NiPdSi (P-62m, #189) by r2SCAN meta-GGA (remark: doubtful) => Young's modulus (Voigt–Reuss–Hill average) 122.5 GPa